Calculated properties

Ir$_{2}$Ti$_{2}$Lu [I4/mmm, no. 139] / MACE-MPA-0 (machine-learned potential) / enthalpy of formation: -0.81 eV per atom